{"formula": "Cd4HgS4Se", "sg": "Cm", "case": "(010) surface, 6.2 Å film", "xc": "AM05", "remark": "doubtful: it includes the strain energy of another functional's geometry", "surface energy σ [J m⁻²]": 0.39}
{"formula": "AlSnS2", "sg": "No. 166", "case": "neutral C in an interstitial position, 28-atom supercell, referenced to the pure elements", "xc": "optB86b-vdW", "remark": "doubtful: it includes the strain energy of another functional's geometry", "E_f [eV]": 2.70}
{"formula": "CaMg8Cu4", "sg": "No. 12", "case": "neutral Mg vacancy (12-fold site), 26-atom supercell, referenced to the pure elements", "xc": "PBEsol", "E_f [eV]": 0.89}
{"formula": "WIr", "case": "film, in (110) orientation,, ~8 Å thick ({100} of the parent cubic lattice)", "xc": "HSE12", "calculated band-gap energy [eV]": 0.00}